Compound, Method, Remark, Result
"Al–Mg–O–N glass (23.8 at.% Al, 21.1 at.% Mg, 51.2 at.% O and 3.9 at.% N)", r²SCAN with HSE06's shift, a learned potential made the glass, calculated Tauc gap 4.32 eV; refractive index at 633 nm 1.694
"Si–B–Y–O–N glass (26.5 at.% Si, 10.1 at.% B, 5.5 at.% Y, 21.5 at.% O and 36.5 at.% N)", r²SCAN with HSE06's shift, a learned potential made the glass, calculated Tauc gap 4.56 eV; refractive index at 633 nm 1.899
Al₁₁.₉Ti₁₀.₈Hf₈.₇Y₄.₇O₆₃.₉ glass, r²SCAN with HSE06's shift, a learned potential made the glass, calculated Tauc gap 4.42 eV; refractive index at 633 nm 2.051
"Si–B–Al–O–N glass (21.9 at.% Si, 13.8 at.% B, 2.7 at.% Al, 47.4 at.% O and 14.2 at.% N)", r²SCAN with HSE06's shift, a learned potential made the glass, calculated Tauc gap 5.86 eV; refractive index at 633 nm 1.607
"Si–Sr–Mg–O–N glass (32.8 at.% Si, 6.6 at.% Sr, 2.1 at.% Mg, 26.9 at.% O and 31.6 at.% N)", r²SCAN with HSE06's shift, a learned potential made the glass, calculated Tauc gap 4.87 eV; refractive index at 633 nm 1.805
GeSbSe glass (atomic ratio Ge:Sb:Se = 25:5:70), r²SCAN with HSE06's shift, "a learned potential made the glass; this method failed a lab check: Tauc gap, between like materials", calculated Tauc gap 1.72 eV
GeSe glass (atomic ratio Ge:Se = 36:64), r²SCAN with HSE06's shift, "a learned potential made the glass; this method failed a lab check: Tauc gap, between like materials", calculated Tauc gap 1.45 eV
glassy 37.4ZrO2–17Al2O3–29.2HfO2–16.4SiO2 (mol%), r²SCAN with HSE06's shift, a learned potential made the glass, calculated Tauc gap 5.39 eV; refractive index at 633 nm 1.923
Hf₁₈.₅La₁₇.₈O₆₃.₇ glass, r²SCAN with HSE06's shift, a learned potential made the glass, calculated Tauc gap 5.45 eV; refractive index at 633 nm 2.067
"Si–B–Zr–O–N glass (23 at.% Si, 9.4 at.% B, 5.3 at.% Zr, 45.5 at.% O and 16.8 at.% N)", r²SCAN with HSE06's shift, a learned potential made the glass, calculated Tauc gap 4.42 eV; refractive index at 633 nm 1.716
amorphous Si86P14 oxide, r²SCAN with HSE06's shift, a learned potential made the glass, calculated Tauc gap 7.85 eV; refractive index at 633 nm 1.473
AsTe glass (atomic ratio As:Te = 34:66), r²SCAN with HSE06's shift, "a learned potential made the glass; this method failed a lab check: Tauc gap, between like materials", calculated Tauc gap 0.668 eV
"Si–Al–O–N glass (37.7 at.% Si, 3.7 at.% Al, 13.5 at.% O and 45.1 at.% N)", r²SCAN with HSE06's shift, a learned potential made the glass, calculated Tauc gap 4.62 eV; refractive index at 633 nm 1.948
GeSbS glass (atomic ratio Ge:Sb:S = 30:33:37), r²SCAN with HSE06's shift, "a learned potential made the glass; this method failed a lab check: Tauc gap, between like materials", calculated Tauc gap 0.421 eV
GeSiSbTe glass (atomic ratio Ge:Si:Sb:Te = 20:20:29:31), r²SCAN with HSE06's shift, "a learned potential made the glass; this method failed a lab check: Tauc gap, between like materials", calculated Tauc gap 0.389 eV
InSbTeSe glass (atomic ratio In:Sb:Te:Se = 17:26:30:27), r²SCAN with HSE06's shift, "a learned potential made the glass; this method failed a lab check: Tauc gap, between like materials", calculated Tauc gap 0.918 eV
amorphous Sb50As6Se24Te20, r²SCAN with HSE06's shift, "a learned potential made the glass; this method failed a lab check: Tauc gap, between like materials", calculated Tauc gap 0.632 eV
GeTeSe glass (atomic ratio Ge:Te:Se = 21:74:5), r²SCAN with HSE06's shift, "a learned potential made the glass; this method failed a lab check: Tauc gap, between like materials", calculated Tauc gap 0.535 eV
B₂₈.₇Zn₁₄.₁O₅₇.₂ glass, r²SCAN with HSE06's shift, a learned potential made the glass, calculated Tauc gap 5.28 eV; refractive index at 633 nm 1.628
amorphous Si58Mg33Y9 oxide, r²SCAN with HSE06's shift, a learned potential made the glass, calculated Tauc gap 6.41 eV; refractive index at 633 nm 1.601
amorphous Ta oxide, r²SCAN with HSE06's shift, a learned potential made the glass, calculated Tauc gap 4.64 eV; refractive index at 633 nm 2.158
Si₂₉.₉Ba₂Ge₂O₆₆ glass, r²SCAN with HSE06's shift, a learned potential made the glass, calculated Tauc gap 6.19 eV; refractive index at 633 nm 1.501
"Si–Sr–Al–Zr–O–N glass (12 at.% Si, 11.1 at.% Sr, 9.9 at.% Al, 9.9 at.% Zr, 32 at.% O and 25.1 at.% N)", r²SCAN with HSE06's shift, a learned potential made the glass, calculated Tauc gap 3.79 eV; refractive index at 633 nm 1.997
amorphous Al48Y31Si21 oxide, r²SCAN with HSE06's shift, a learned potential made the glass, calculated Tauc gap 6.10 eV; refractive index at 633 nm 1.721
"Si–Mg–O–N glass (30.3 at.% Si, 13.6 at.% Mg, 20.2 at.% O and 35.9 at.% N)", r²SCAN with HSE06's shift, a learned potential made the glass, calculated Tauc gap 4.89 eV; refractive index at 633 nm 1.870
Hf₁₄.₃Nb₉.₈Zr₇.₆O₆₈.₃ glass, r²SCAN with HSE06's shift, a learned potential made the glass, calculated Tauc gap 4.30 eV; refractive index at 633 nm 2.202
Y₁₇.₄Sr₁₅.₈Hf₈.₃O₅₈.₅ glass, r²SCAN with HSE06's shift, a learned potential made the glass, calculated Tauc gap 4.89 eV; refractive index at 633 nm 1.927
Al₁₅.₁Hf₈.₁Zr₇.₇Sc₅.₉O₆₃.₂ glass, r²SCAN with HSE06's shift, a learned potential made the glass, calculated Tauc gap 5.50 eV; refractive index at 633 nm 1.967
B₂₁.₉Ca₁₂.₈Si₆.₆O₅₈.₈ glass, r²SCAN with HSE06's shift, a learned potential made the glass, calculated Tauc gap 6.77 eV; refractive index at 633 nm 1.589
"Si–Ca–O–N glass (38.3 at.% Si, 3.8 at.% Ca, 13.3 at.% O and 44.6 at.% N)", r²SCAN with HSE06's shift, a learned potential made the glass, calculated Tauc gap 4.57 eV; refractive index at 633 nm 1.949
Hf₂₀.₁Sc₁₅.₈O₆₄ glass, r²SCAN with HSE06's shift, a learned potential made the glass, calculated Tauc gap 5.35 eV; refractive index at 633 nm 2.098
Al₂₅.₄P₁₀.₄O₆₄.₂ glass, r²SCAN with HSE06's shift, a learned potential made the glass, calculated Tauc gap 6.41 eV; refractive index at 633 nm 1.595